Compound & Space group & Case & Method & Result & measured \\
\hline
Zr2HfGeO8 & No. 10 & - & PBEsol & ⟨d⟩ from the Ge site to its 8 NNs 2.136 Å & - \\
ordered CuS0.75Se0.25 & No. 156 & - & MACE-MPA-0 (machine-learned potential) & volume 19 Å3/atom & - \\
Ba2InVO6 & P4/mmm & - & LDA & mean density of states in a window of roughly ±0.2 eV centred on EF 0.088 states/eV per atom & - \\
InTe & - & 2D sheet, uniaxial ΔL/L0 = +0.5% along the in-plane direction orthogonal to a shortest lattice vector & PBE & electron affinity (EA) 4.1 eV & - \\
In2GaAlN4 & P3m1 & P3m1 order with 30% unlike pairs & PBEsol & E_rel (reference: P3m1 ordering, 20% unlike pairs) -2.071 meV/atom & - \\
MoReS4 & Cm & -2.4% uniaxial strain along [010] & PBEsol & mean density of states in a window of roughly ±0.2 eV centred on EF 0.406 states/eV per atom & - \\
BiSn5Cu3Au3 & No. 156 & - & PET-OMAD-S (machine-learned potential) & arithmetic mean of the Voigt and Reuss shear moduli 27.11 GPa; Young's modulus (Voigt–Reuss–Hill average) 73.35 GPa; second-order elastic constant C11 110.2 GPa; second-order elastic constant C12 71.42 GPa; second-order elastic constant C13 60.35 GPa; second-order elastic constant C33 144.2 GPa & - \\
TaTiHfN3 & No. 156 & - & PBE & volume 11 Å3/atom & - \\
HfZrCrN3 & P3m1 & - & r2SCAN & formation energy from the elements -1.6 eV per atom & - \\
GeSn3S5Se3 & No. 6 & - & PBE+D3(BJ) & volume 23 Å3/atom & - \\
WAsBr & - & sheet, +1% biaxial strain in its plane & BLYP & lowest ω_opt(Γ) (< 0 if imaginary) 120.7 1/cm & - \\
ordered K0.5Rb0.5H & No. 123 & - & PBEsol & volume 20 Å3/atom & - \\
Mn2LaGe2 & No. 139 & - & LDA & magnetic moment 0.7 μB/atom & saturation moment per atom 0.6 μB (ThCr2Si2 type, powder, 4.2 K, at 20 kOe, Faraday method) \\
Ga4In4SSe7 & No. 156 & at 2 GPa & PBE+D3(BJ) & volume 25 Å3/atom & - \\
fluorite-type In2Pt & - & at 4 GPa & r2SCAN & mean density of states in a window of roughly ±0.2 eV centred on EF 0.354 states/eV per atom; mean carrier speed at the Fermi energy 12.15 10⁵ m/s & - \\
Cd3SeTe2 & No. 8 & +1% strain along [001], no Poisson relaxation & PBEsol & mean distance to the closest neighbouring atom 2.733 Å; minimum distance from Se to its nearest neighbors 2.650 Å; d_max from Se to its first coordination shell 2.684 Å & - \\